At the HSE level, SrPdP [#187] shows a density of states within about 0.2 eV of the Fermi level of 0.321 states/eV per atom and a mean Fermi velocity of 7.926 10⁵ m/s.